{"formula": "CaFeSi", "sg": "Cmme, orthorhombic", "xc": "r²SCAN+rVV10", "resistivity–mean free path product along the worst axis [×10⁻¹⁶ Ω m²]": 985}
{"formula": "CaLa2Co", "sg": "R3m, rhombohedral", "xc": "r2SCAN meta-GGA", "resistivity–mean free path product along the worst axis [×10⁻¹⁶ Ω m²]": 36.8}
{"formula": "Ba2Sr3Mg2", "sg": "Cmmm", "xc": "r2SCAN meta-GGA", "resistivity–mean free path product along the worst axis [×10⁻¹⁶ Ω m²]": 144}
{"formula": "CrMnFeGe", "sg": "I-4m2, tetragonal", "xc": "r2SCAN meta-GGA", "resistivity–mean free path product along the worst axis [×10⁻¹⁶ Ω m²]": 26.8, "degree of transport spin polarisation [%]": -43}
{"formula": "Sr8RhZn2", "sg": "C2/m, monoclinic", "xc": "r²SCAN+rVV10", "resistivity–mean free path product along the worst axis [×10⁻¹⁶ Ω m²]": 80.6}